Computed values

Within DFT-PBEsol, tetragonal Fe₂PbSi [P4/mmm, tetragonal] is found to have a V/N of 15 A^3/atom.

Within optPBE-vdW, trigonal plutonium(III) oxysulfide [P-3m1, trigonal] (under uniaxial strain of +1.6% in the [0001] direction) is found to have a lowest zone-centre optic mode frequency (negative when imaginary) of 76.10 cm⁻¹.

Within PBEsol+D3(BJ), monoclinic Ga₂SeS [P2/m, monoclinic] is found to have a calculated band gap of 1.1 eV.

triclinic CH₇F₅N₆O₂S [P-1, triclinic] was studied in DFT (LDA) (remark: doubtful), where its harmonic average of the effective mass of holes over crystal directions equals 8.662 mₑ.

Within DFT-HSE06, rhombohedral Y₃Ag₂Al₇ [R-3m, rhombohedral] is found to have a calculated band gap of 0.0 eV.

Within DFT (LDA), orthorhombic Co₅Al₆ [Immm, orthorhombic] is found to have a near-Fermi-level density of states (DOS, window half-width ≈ 0.4 eV) of 0.474 states/eV per atom.

cubic Co₇Al [Fm-3m, cubic] was studied in DFT (LDA), where its magnetization M equals 1.2 Bohr magnetons per atom.

hexagonal Mg₃InN₃ [P6₃/mmc, hexagonal] was studied in PET-OMat-S (machine-learned potential) (remark: without LO-TO splitting), where its highest phonon wavenumber at q = 0 (without LO–TO splitting) equals 682 cm⁻¹.

Within DFT-r2SCAN, orthorhombic BeCu₂GeS₄ [Aem2, orthorhombic] is found to have an average electron effective mass of 0.43 mₑ.

Within rev-vdW-DF2, rhombohedral Ga₂STe₂ [R-3m, rhombohedral] is found to have a V/N of 25 A^3/atom.

Within EAM (force field), trigonal Ni₃CuAl₆ [P3m1, trigonal] is found to have a c44 of 18.83 GPa, a Voigt-Reuss-Hill Poisson ratio ν_VRH of 0.432, a polycrystalline P-wave velocity of 4.929 km/s, a vt (polycrystal) of 1.702 km/s and an elastic-constant Debye temperature TD of 229.6 K.

Na3Mn2BiO6 [C2] (+2.25% biaxial strain in the (001) plane) was studied in mBJ, where its highest spin magnetic moment among all atomic sites equals 3.578 Bohr magnetons.

CdSb2 [Pa-3] was studied in DFT (LDA), where its incompressibility equals 59 GPa.

trigonal TaFeAgO₆ [P312, trigonal] was studied in rMS-RPBEl, where its magnetization M equals 0.3 Bohr magnetons per atom.

Within HSEsol, wolframite indium tantalate [P2/c, monoclinic] is found to have an average electron effective mass of 0.97 mₑ.

Within DFT-PBEsol, monoclinic Fe₂PdPtTe₈ [C2/m, monoclinic] (ε_biax = +1% in the (001) plane) is found to have an a-axis length of 10.70 Å, a length of lattice vector b of 7.806 Å, a lattice constant c of 8.585 Å, a crystal density of 8.446 g/cc, a nearest-neighbor distance averaged over all atoms of 2.579 Å and a longest Te bond length in the first coordination shell of 2.733 Å.